Simulation summary

crystal	space group	method	mean bond length between the S site and its 4 nearest neighbours [angstrom]
ZnPbHg6S8	Pm	GGA-PBEsol	2.558